When dissolved Na in MoP (space group P-6m2) (rich limits set by the pure elements or spontaneous vacancies, ignoring other compounds) is calculated with RPBE on r2SCAN geometries (remark: the same calculation in r2SCAN missed its lab check; this route is in doubt), the equilibrium activation energy for diffusion by the Mo vacancy mechanism, relative to its most stable site (Mo-rich limit) is 5.58 eV and the P-rich equilibrium activation enthalpy of diffusion via V_Mo, with its most stable site as the zero of energy is 4.32 eV.

We ran RPBE on r2SCAN geometries on dissolved Zr in Mo3Si (space group Pm-3n) (rich limits set by the pure elements or spontaneous vacancies, ignoring other compounds) (remark: the same calculation in r2SCAN missed its lab check) and found that its equilibrium activation energy for diffusion by the Mo vacancy mechanism, relative to its most stable site (Mo-rich limit) is 4.83 eV and its Si-rich equilibrium activation enthalpy of diffusion via V_Mo, with its most stable site as the zero of energy is 4.42 eV.

When dissolved In in orthorhombic molybdenum mononitride (space group Pnma) (rich limits set by the pure elements or spontaneous vacancies, ignoring other compounds) is calculated with r2SCAN (remark: this method missed its lab check; the perfect host can distort, which makes this less sure; this route is in doubt), the equilibrium activation energy for diffusion by the Mo vacancy mechanism, relative to its most stable site (Mo-rich limit) is 3.29 eV and the N-rich equilibrium activation enthalpy of diffusion via V_Mo, with its most stable site as the zero of energy is 2.27 eV.

We ran PBEsol on r2SCAN geometries on dissolved Ge in hexagonal molybdenum monocarbide (space group P-6m2) (rich limits set by the pure elements or spontaneous vacancies, ignoring other compounds) (remark: the same calculation in r2SCAN missed its lab check; this route is in doubt) and found that its equilibrium activation energy for diffusion by the Mo vacancy mechanism, relative to its most stable site (Mo-rich limit) is 10.28 eV and its C-rich equilibrium activation enthalpy of diffusion via V_Mo, with its most stable site as the zero of energy is 8.93 eV.

When dissolved V in Mo3Al (space group Pm-3n) (rich limits set by the pure elements or spontaneous vacancies, ignoring other compounds) is calculated with r2SCAN (remark: this method missed its lab check; this route is in doubt), the equilibrium activation energy for diffusion by the Mo vacancy mechanism, relative to its most stable site (Mo-rich limit) is 6.68 eV and the Al-rich equilibrium activation enthalpy of diffusion via V_Mo, with its most stable site as the zero of energy is 6.33 eV.

We ran r2SCAN on dissolved Ta in orthorhombic dimolybdenum carbide (space group Pbcn) (rich limits set by the pure elements or spontaneous vacancies, ignoring other compounds) (remark: this method missed its lab check) and found that its equilibrium activation energy for diffusion by the Mo vacancy mechanism, relative to its most stable site (Mo-rich limit) is 5.09 eV and its C-rich equilibrium activation enthalpy of diffusion via V_Mo, with its most stable site as the zero of energy is 4.83 eV.